Simulation summary

Calculations on Sn1 Te5 Zn4 (No. 156) with LDA yield a V/N of 30 Å³ per atom.